Na5CeS4 [Immm] | HSE06 | computed least direct gap: 3.37 eV